Computed values

1. AlGa₂Mn₆ (space group C2/m): HSEsol mean density of states in a window of roughly ±0.2 eV centred on EF 0.294 states/eV per atom, spin polarization ratio near the Fermi energy -27.70 %, maximum local spin moment 3.939 μ_B
2. Cu₃NiCo (space group Imm2), [001]–[010] shear strain: +1.8%: GGA-PBEsol mean density of states in a window of roughly ±0.2 eV centred on EF 0.989 states/eV per atom, spin polarization ratio near the Fermi energy -60.98 %, maximum local spin moment 1.561 μ_B, E_strain 1.203 meV atom⁻¹, shear component of the stress tensor 1.941 GPa
3. PbGe3 (space group P-4m2), +0.5% biaxial strain in the (110) plane: WC mean density of states in a window of roughly ±0.2 eV centred on EF 0.121 states/eV per atom
4. AlMo₂Nb₃ (space group P4/mmm): WC mean density of states in a window of roughly ±0.2 eV centred on EF 0.605 states/eV per atom
5. Ni₂Mn₃Y (space group P6/mmm): v2-sregTM (remark: not the ground state) mean density of states in a window of roughly ±0.2 eV centred on EF 0.965 states/eV per atom, spin polarization ratio near the Fermi energy -1.18 %, maximum local spin moment 1.417 μ_B
6. Ni₃CoSe₄ (space group P-43m), -1.5% biaxial strain parallel to (110), zero out-of-plane strain: GGA-PBEsol mean density of states in a window of roughly ±0.2 eV centred on EF 0.784 states/eV per atom, spin polarization ratio near the Fermi energy 28.00 %, maximum local spin moment 0.924 μ_B, orbital magnetic moment μL of the most magnetic species 0.034 μ_B, E_strain 2.838 meV atom⁻¹, mean in-plane normal stress in the tension-positive convention -1.678 GPa
7. GaFeNi₂N (space group P4/mmm): GGA-PBEsol mean density of states in a window of roughly ±0.2 eV centred on EF 0.350 states/eV per atom, spin polarization ratio near the Fermi energy 1.73 %, GH 90.18 GPa, isotropic Young's modulus in the Voigt–Reuss–Hill (VRH) scheme 237.7 GPa, elastic stiffness constant C11 381.6 GPa, elastic stiffness constant C12 135.8 GPa
8. tin monoselenide (space group P6₃/mmc), lattice fixed to that of SnS: r²SCAN mean density of states in a window of roughly ±0.2 eV centred on EF 0.200 states/eV per atom, mean carrier speed at the Fermi energy 7.267 10⁵ m/s
9. La2FeIr4Pb3 (space group P-4m2): r²SCAN mean density of states in a window of roughly ±0.2 eV centred on EF 0.761 states/eV per atom, spin polarization ratio near the Fermi energy -38.28 %, maximum local spin moment 3.278 μ_B
10. WPd2NiGe2 (space group P-4m2): WC mean density of states in a window of roughly ±0.2 eV centred on EF 1.015 states/eV per atom
11. PtIrBa₂O₆ (space group P-3m1): WC mean density of states in a window of roughly ±0.2 eV centred on EF 0.862 states/eV per atom
12. Si₅P, isolated sheet, lattice fixed to that of As₅P: r²SCAN (remark: doubtful: it relaxed to a cell whose proportions differ from the given one's by over 8%) mean density of states in a window of roughly ±0.2 eV centred on EF 0.244 states/eV per atom
13. Cu₄CaP₂ (space group R-3m): HSE mean density of states in a window of roughly ±0.2 eV centred on EF 0.114 states/eV per atom
14. GaPdNiY₂ (space group Imm2): r²SCAN mean density of states in a window of roughly ±0.2 eV centred on EF 0.597 states/eV per atom
15. TaRh6Ga (space group P4/mmm): r²SCAN mean density of states in a window of roughly ±0.2 eV centred on EF 0.661 states/eV per atom
16. Co₃FeSi₂ (space group C2/m): GGA-PBEsol mean density of states in a window of roughly ±0.2 eV centred on EF 0.900 states/eV per atom, spin polarization ratio near the Fermi energy -35.17 %, maximum local spin moment 2.436 μ_B
17. GaLa (space group Pm-3m): r²SCAN mean density of states in a window of roughly ±0.2 eV centred on EF 0.474 states/eV per atom, mean carrier speed at the Fermi energy 4.459 10⁵ m/s
18. ZnSr₄ (space group I4/mmm), +1.2% (100) biaxial strain: HSE mean density of states in a window of roughly ±0.2 eV centred on EF 1.028 states/eV per atom, E_strain 1.404 meV atom⁻¹, mean in-plane normal stress in the tension-positive convention 0.380 GPa
19. LaPtGeSi (space group Cmcm): HSE mean density of states in a window of roughly ±0.2 eV centred on EF 0.301 states/eV per atom
20. ReOsO₆, isolated sheet, ε_biax = +0.8% in plane: r²SCAN mean density of states in a window of roughly ±0.2 eV centred on EF 0.276 states/eV per atom, spin polarization ratio near the Fermi energy 28.13 %, maximum local spin moment 0.680 μ_B, average in-plane stress σ2D (+ tensile, − compressive) 2.777 N/m
21. AuMgBa (space group P-62m), ε = +3% along [11-20], all other strain components zero: TM (remark: doubtful: the cells may differ in a second way, such as a distortion that only some of them made, so their differences needn't come from the stated change) mean density of states in a window of roughly ±0.2 eV centred on EF 0.752 states/eV per atom
22. Ni5Sn (space group Cmmm): r²SCAN mean density of states in a window of roughly ±0.2 eV centred on EF 1.349 states/eV per atom
23. Cr₂Ta₅ (space group R-3m), +1.5% biaxial strain parallel to (0001), zero out-of-plane strain: r²SCAN mean density of states in a window of roughly ±0.2 eV centred on EF 1.017 states/eV per atom, E_strain 10.31 meV atom⁻¹, mean in-plane normal stress in the tension-positive convention 6.588 GPa
24. Co₂Ru₂NbTi (space group Imm2), +2.25% (010) biaxial strain: HSE mean density of states in a window of roughly ±0.2 eV centred on EF 0.876 states/eV per atom, E_strain 13.85 meV atom⁻¹, mean in-plane normal stress in the tension-positive convention 6.511 GPa
25. Cd3In (space group Pm-3m): WC mean density of states in a window of roughly ±0.2 eV centred on EF 0.353 states/eV per atom, mean carrier speed at the Fermi energy 14.06 10⁵ m/s
26. ZrAl3-type InPd₃, +0.5% (001) biaxial strain: vdW-DF2 (remark: doubtful: the average over energy may be far from the value at the Fermi level itself, and can even change the other way) mean density of states in a window of roughly ±0.2 eV centred on EF 0.352 states/eV per atom
27. CuRh₂Pd₂ (space group Cmcm): r²SCAN mean density of states in a window of roughly ±0.2 eV centred on EF 1.525 states/eV per atom
28. Ru₅NbSi₄ (space group P4/mmm): r2SCAN+SOC mean density of states in a window of roughly ±0.2 eV centred on EF 0.356 states/eV per atom
29. CdCu₂SrSb₂ (space group P-3m1): LDA mean density of states in a window of roughly ±0.2 eV centred on EF 0.175 states/eV per atom
30. Zr₃Te₂ (space group I4/mmm), -1.5% (001) biaxial strain: r2SCAN+D3(BJ) mean density of states in a window of roughly ±0.2 eV centred on EF 0.446 states/eV per atom, E_strain 7.763 meV atom⁻¹, mean in-plane normal stress in the tension-positive convention -3.280 GPa
31. CuNiIr₄ (space group P3m1), lattice fixed to that of Co₄NiCu: LDA mean density of states in a window of roughly ±0.2 eV centred on EF 0.862 states/eV per atom
32. Zn₂Pt₃V (space group P4/mmm), +0.8% (001) biaxial strain: GGA-PBEsol mean density of states in a window of roughly ±0.2 eV centred on EF 0.526 states/eV per atom, E_strain 1.648 meV atom⁻¹, mean in-plane normal stress in the tension-positive convention 2.235 GPa